First-principles data

[Cr(NH₃)(H₂O)₅]2+ cation in aqueous media, octahedral environment, total spin 2 by ωB97M-V/SMD//B3LYP-D4 with 12 explicit outer waters -> total IAO charge on the outer water molecules 0.52 e
gaseous Ta(NEt)H3, name: (ethylimido)trihydridotantalum by binary-encounter-Bethe (BEB) theory on G0W0 levels//ωB97X-D3(BJ) (remark: not checked against measurements) -> total cross section for ionization by electron impact at 70 eV 14.7 Å², total cross section for ionization by electron impact at 100 eV 14.1 Å², total cross section for ionization by electron impact at 200 eV 11.0 Å², total cross section for ionization by electron impact at 500 eV 6.40 Å², total cross section for ionization by electron impact at 1000 eV 3.86 Å²
Ru(EtCp)2 adsorbed on bare hexagonal La2O3(0001), coverage 0.83 per nm², intact by rev-vdW-DF2//r2SCAN+rVV10 (remark: not checked against measurements) -> E_ads (negative for stable adsorption) -0.74 eV
monoclinic hafnium oxide, Si–Ti complex (Si_Hf–Ti_Hf), lowest-energy configuration for each charge state by HSE06 (remark: the spin is unsure; not checked against measurements) -> E_f(strained) − E_f(unstrained) for q = -2 at EF = E_VBM, hydrostatic ΔV/V0 = -1.5% 73 meV, E_f(strained) − E_f(unstrained) for q = -2 at EF = E_VBM, hydrostatic ΔV/V0 = +1.5% -42 meV, formation enthalpy change of the defect in charge state -2 with -2% equibiaxial strain in the (001) plane, Fermi energy at the valence-band edge 75 meV, formation enthalpy change of the defect in charge state -2 with +2% equibiaxial strain in the (001) plane, Fermi energy at the valence-band edge -136 meV, change in defect formation energy at -1% strain under uniaxial stress along [100], charge state -2, Fermi level at the VBM 111 meV, change in defect formation energy at +1% strain under uniaxial stress along [100], charge state -2, Fermi level at the VBM -113 meV
gaseous IrF2Cl2, name: dichlorodifluoroiridium by binary-encounter-Bethe (BEB) theory on G0W0 levels//ωB97X-D3(BJ) (remark: not checked against measurements) -> ionization rate constant Kiz for Maxwellian electrons at Te = 2 eV 1.6e-16 m³/s, ionization rate constant Kiz for Maxwellian electrons at Te = 3 eV 1.8e-15 m³/s, ionization rate constant Kiz for Maxwellian electrons at Te = 5 eV 1.4e-14 m³/s, ionization rate constant Kiz for Maxwellian electrons at Te = 10 eV 8.5e-14 m³/s
bare rutile TiO₂(110), ordered monolayer of the carboxylic acid C5H10O2 (R-COOH → RCOO* + H*, R = butyl, H* on a surface anion), areal density 5.23 nm⁻², 2-molecule supercell by BEEF-vdW on rev-vdW-DF2 geometries (remark: this kind of calculation missed its lab check; sensitive to the slab's thickness; such changes were mostly too negative; not every molecule is bonded to the surface; protons moved, so the layer isn't quite the equation's product) -> vacuum level shift ΔE_vac on coating, excluding band bending -1.96 eV
3C-SiC in F-43m, Cu on Si's site, 3C polytype, charge -1, spin 1, about C3v symmetry by r2SCAN on HSE06 geometries -> integrated spin density summed over all C sites 1.32 electrons, integrated spin density summed over all Cu sites 0.57 electrons, integrated spin density summed over all Si sites 0.11 electrons
wurtzite AlN with Mg on 16.7% of the cation sites and Hf on 16.7% of the cation sites, (0001) film at 0% biaxial strain, one quasi-random Al32Mg8Hf8N48 cell by LDA (remark: the same calculation in HSE06 missed its lab check) -> computed Eg (counting any defect levels) 2.2 eV
zinc-blende ZnS(110) with 1 H₂S per top Zn (⅓ dissociated into SH and H), N atom (in C2H8N, which has no bond to the surface; bonded to 2 H and 2 C; donating 2 H bonds to S) of reacted HNMe2 (turned into C2H8N (with H from the slab, with no bond to the surface)), adsorbed at an areal density of 0.82/nm² by r2SCAN+rVV10 (remark: the surface is metastable, as it has a lower form; other products may be lower) -> distance from N to its nearest bonded H neighbour 1.02 angstrom, maximum N–H bond length 1.08 angstrom, N–C bond length 1.48 angstrom, min. donated HB length (H···S) 1.99 angstrom, height above the topmost non-hydrogen atom of the adsorbate-free surface 1.0 angstrom
short-circuited TiN(111)/HfO₂(001)/TiN(111) capacitor with a polar Pca2_1 film and Ti-terminated electrodes, 8 cation planes thick, rock-salt TiN strained to fit the film, abrupt single-domain model, polarization counted from cubic fluorite, with 1 O removed for each outermost cation at its top interface, polarized toward the top interface by r2SCAN+rVV10 (remark: the same calculation in HSE06 missed its lab check; electrons in the film probably pin an interface's barrier) -> electron SBH at the interface on the tail side of the polarization vector 1.04 eV, electron Schottky barrier height with polarization pointing toward the interface 0.31 eV, hole barrier height for polarization directed away from the interface 3.88 eV, hole SBH at the interface on the head side of the polarization vector 4.62 eV
scandium trialuminide in Pm-3m, #221, vacancy-mediated Bi diffusion, replacing aluminum, with an aluminum-site vacancy as its partner by PBEsol on r2SCAN geometries (remark: the same calculation in r2SCAN missed its lab check) -> diffusion activation energy at constant vacancy concentration 0.58 eV
amorphous In-Ga-Zn oxide (In:Ga:Zn = 1:1:2), Zn atom (bonded to 4 O; 2.59 Å from the defect) at interstitial H (charge -1; as a hydroxyl; nearest metals Zn at 2.5 Å, Zn at 2.6 Å, Ga at 2.7 Å, In at 2.9 Å and Zn at 3.0 Å) by LAK on r2SCAN geometries (remark: such values missed their lab check; a learned potential made the glass; metals trap two of the electrons, and in HSE06 such forms are almost never as stable as charge +1; includes a lasting rearrangement of the glass) -> ⁶⁷Zn C_Q 11.6 MHz
OH-terminated amorphous SiO₂ (4.1 OH nm⁻²), band of the symmetric Si-O stretch of O bonded to C and Si (mixed with the Si-C stretch of CH2 bonded to C and Si; one mode per cell) at the reacting site after the step O-H* + Si(nPr)(OMe)3 → O-Si(nPr)(OMe)2* + MeOH, 1.5 nm² surface cell by PBEsol (remark: such values missed their lab check in r2SCAN+rVV10; one small patch, and a learned potential made the glass; another conformer than in r2SCAN+rVV10; the product may have lower forms) -> ω_harm 778 cm-1
CCO adsorbed on the Mo(321) surface precovered with 18.9 × 10^14 O atoms/cm², supercell area of 1.11 nm² by rev-vdW-DF2 (remark: the surface itself rearranges; the layer rearranges into a lower form than its reference; an adsorbed state may be short-lived; may include a further rebuilding of the surface) -> Bader net charge Q_ads -0.66 e, adsorption-induced work function change -0.09 eV, highest harmonic vibrational frequency of the adsorbate 2075 cm-1
MgZn₃Se₄ in P-43m, #215, Ge replacing Mg, ordered alloy by HSE06 (remark: a charge may not be stable; the host's gap may be too narrow) -> (+2/+1) CTL above the VBM 1.32 eV, (+2/+1) CTL below the CBM 1.32 eV, (+1/0) CTL above the VBM 1.52 eV, (+1/0) CTL below the CBM 1.12 eV
reaction AlH2(N(CH3)2)* → AlH(N(CH3)2)* + H* on Al-terminated D023-ZrAl3(110) by optB88-vdW//rev-vdW-DF2 (remark: the same calculation in rev-vdW-DF2 missed its lab check) -> activation barrier relative to the adsorbed reactant 0.28 eV, apparent activation energy relative to the gas-phase reactant -2.19 eV
interstitial H in amorphous In-Ge-O with an In/Ge atomic ratio of 5/1, N = 155 atoms, sample 4 by DD-PBE0 (remark: a learned potential made the glass; not checked against measurements) -> (+1/-1) CTL below the CBM (minimum-energy site for each charge, hydridic H only at -1) -0.75 eV, E_CBM − ε(+1/-1), each charge state in its own ground-state site -0.30 eV
OH-terminated amorphous Ta₂O₅ (4.7 OH/nm²), reaction O-Ta(NMe2)4* + H2O → O-Ta(NMe2)3(OH)* + HNMe2 (co-reactant's ligand exchange; following O-H* + Ta(NMe2)5 → O-Ta(NMe2)4* + HNMe2; the grafted Ta is bonded to one O and one OH of the surface), 1.27 nm² supercell by r2SCAN+rVV10 (remark: one patch of a glass that a learned potential made) -> ZPE contribution to the surface reaction barrier Ea, referenced to the adsorbed reactant -0.05 eV, change in the transition-state energy on including ZPE, versus separated reactants 0.05 eV, zero-point vibrational energy (ZPVE) correction to the adsorption energy of the reactant before it reacts 0.10 eV, zero-point energy correction to the reaction energy from the separated reactants to the separated products 0.03 eV
a-In-Ga-O (cation ratio In:Ga = 1:5), Ga atom (bonded to 5 O; 3.94 Å from the defect) at an O vacancy holding two H (charge 0; as two H on metals; the missing O was bonded to 3 Ga; nearest metals Ga at 1.9 Å, Ga at 2.0 Å, Ga at 2.1 Å, Ga at 3.7 Å and Ga at 3.9 Å) by r²SCAN (remark: such values missed their lab check; a learned potential made the glass) -> quadrupole interaction constant C_Q of the ⁷¹Ga nucleus -14.4 MHz, asymmetry parameter of the nuclear quadrupole interaction 0.81
TaN in P-6m2, Ir migration by the vacancy mechanism, on N's site, paired with a vacancy of N by PBEsol on r2SCAN geometries (remark: the same calculation in r2SCAN missed its lab check) -> diffusion activation energy at constant vacancy concentration 2.41 eV
atomic F on tetragonal-phase MoSi₂(112), Si termination, precovered by 16.9 F per nm², supercell area of 1.24 nm² by RPBE//rev-vdW-DF2 (remark: the same calculation in rev-vdW-DF2 missed its lab check on clean surfaces; the surface itself rearranges; the layer has a lower arrangement that the search missed; may include a further rebuilding of the surface) -> adsorption energy (negative values indicate binding) -3.88 eV, shift in adsorption energy vs. the clean surface (positive if weaker) 1.33 eV
the reaction Rh(EtCp)(chd)* + O* → Rh(cyclo[CH2CHCHCHCHCH])(EtCp)* + OH* on Rh(211) precovered with 7.9 O per nm², 1.78 nm² cell, chd: 1,3-cyclohexadiene by harmonic transition-state theory on RPBE//rev-vdW-DF2 (remark: the layer rearranges into a higher form than its reference, and a lower one may exist; an adsorbate's ring lies on the surface, and has nearly left its metal; the surface itself rearranges; the barrier may be too low, as DFT didn't follow the whole path; may be too fast, as any rise to the separated fragments isn't counted) -> common logarithm of the rate constant of the forward reaction in s⁻¹ per site, at 200 °C and unit coverages 7.7, common logarithm of the rate constant of the forward reaction in s⁻¹ per site, at 300 °C and unit coverages 8.7, common logarithm of the rate constant of the forward reaction in s⁻¹ per site, at 400 °C and unit coverages 9.3
SiH₃Cl* → SiH₂Cl* + H* over Si-terminated NbSi₂(10-12) in the presence of 3.9 N(CH₃)₂ per nm², supercell area of 1.53 nm² by harmonic transition-state theory on RPBE//rev-vdW-DF2 (remark: the layer rearranges into a higher form than its reference, and a lower one may exist; any barrier to entering the layer is left out) -> log10 of the reactive uptake coefficient at 300 °C, excluding site blocking by the layer -11.8
adsorbed Si(CH₃)₂(CHCH₂) splitting into adsorbed Si(CH₃)(CHCH₂) and CH₃ on θ-CuAl₂(101) (Al/Cu-terminated) by harmonic transition-state theory on r2SCAN+rVV10//rev-vdW-DF2 (remark: the same calculation in rev-vdW-DF2 missed its lab check on barriers) -> log₁₀ of the forward rate constant kf (s⁻¹) at 200 °C 3.1, log₁₀ of the forward rate constant kf (s⁻¹) at 300 °C 4.8, log₁₀ of the forward rate constant kf (s⁻¹) at 400 °C 6.0